First-principles data

Al8SbAs7 [F-43m], (311) surface
functional: r2SCAN meta-GGA
surface energy per unit area: 1.00 J m⁻²

Sr4Se3 [R-3m]
functional: r²SCAN, from the Fermi surface
average plasma frequency ωp: 1.04 eV

Nb3W5 [Im-3m]
functional: r2SCAN meta-GGA
calculated band-gap energy: 0.00 eV

SrTi2O5 [Cmcm], (010) surface plane
functional: r2SCAN meta-GGA
ionisation energy: 6.13 eV

Ca7Mo4O19 [C2/m]
functional: r2SCAN meta-GGA
electron band mass: 1.35 m_e

SrSmFeO4 [I4mm], (110) surface plane
functional: r2SCAN meta-GGA
remark: may be polar
surface energy per unit area: 1.76 J m⁻²

Na5Sn2 [R-3m]
functional: rev-vdW-DF2
volumetric mass density: 3.09 g cm⁻³
energy relative to the most stable decomposition products: 1 meV atom⁻¹
electronic density of states at the Fermi level N(EF): 0.26 per eV per atom

La2Mg2Al15 [R-3m]
functional: r2SCAN meta-GGA
magnetic moment: 0.00 μB per atom

IrPTe [Pbca]
functional: HSE06+D3
remark: with a line 78% as strong at 176 cm⁻¹
HSE06 Raman shift of the most intense line: 185 cm-1

In2BiSe [P2_1/c]
functional: r²SCAN+rVV10
B0: 29 GPa

alpha-rhombohedral B
functional: HSE06 hybrid DFT
calculated minimum direct band gap: 2.50 eV
measured: B (amorphous): smallest direct gap 1.38 eV (film, from spectral dependence of imaginary permittivity, optical constants)

CaB2C6 [Fmm2]
functional: Boltzmann equation in r²SCAN+rVV10
r2SCAN BTE coherent share of κ_lat at room temperature: 1.00 %
max/min LTC anisotropy at room temperature (DFT-r2SCAN + BTE): 7.22
lowest directional κL at room temperature (r2SCAN, phonon BTE): 11.06 W/(m K)
mean relative phonon linewidth at room temperature (BTE, r2SCAN): 1.00 %
average lattice thermal conductivity at room temperature (r2SCAN+rVV10): 53.25 W/(m K)

WC-type ZrSe
functional: r²SCAN+rVV10
formation energy from the elements: -1.59 eV/atom

La4ZrN5 [I4]
functional: r2SCAN meta-GGA
volumetric mass density: 6.91 g cm⁻³
energy relative to the most stable decomposition products: 19 meV atom⁻¹
cohesive energy per atom: 6.14 eV/atom
electronic density of states at the Fermi level N(EF): 0.21 per eV per atom

LiCr(CO3)2 [R-3], temperature: 300, grain: 20, mass of: Li, mass: 9.4
functional: Boltzmann equation in r²SCAN+U, with Li's mass set to 9.4
remark: without scattering by spins
κl,avg (300 K, BTE, r2SCAN+U, mass of one element modified): 9.12 W/(m K)
κL along the highest-κL direction with one element's mass modified (BTE, r²SCAN+U, 300 K): 11.70 W/(m K)
lattice thermal conductivity along the least conductive direction at room temperature (BTE, r2SCAN+U, atomic mass of one element modified): 3.95 W/(m K)
ratio of highest to lowest directional lattice thermal conductivity at room temperature from the Boltzmann transport equation with r2SCAN+U and a modified atomic mass for one element: 2.96
directionally averaged lattice thermal conductivity of the isotopically pure crystal at room temperature from the Boltzmann transport equation using r²SCAN+U, with an altered atomic mass for one element: 9.19 W/(m K)
a-axis lattice thermal conductivity at room temperature (BTE, r2SCAN+U, atomic mass of one element modified): 11.70 W/(m K)

LaIn3S6 [P21/m]
functional: r2SCAN meta-GGA
ion-clamped dielectric constant (r²SCAN): 7.59